r2SCAN run on CuCo4Ti5(110) slab (P4/mmm), 6.2 Å film (remark: doubtful) finished: density of states within about 0.2 eV of the Fermi level = 0.559 states/eV per atom, largest spin moment on one atom = 1.410 μB, spin polarisation near the Fermi level = 2.38 %
r2SCAN+rVV10 run on Mo2O2I7Cl (P1) finished: mean distance from I to its nearest neighbour = 2.710 Å